formula	case	theory	remark	²⁹Si Fermi contact term [MHz]	axial component b of the ²⁹Si hyperfine tensor (A∥ = a + 2b) [MHz]
elemental silicon	point defect Zn_Si, charge -1, spin 1/2, about Cs symmetry, nucleus: Si with 4 Si at 2.36 Å, 7.73 Å from the atom with the most spin, mean of 2 alike	DFT-HSE06	the isotropic part lacks core polarization	-5.43	-1.72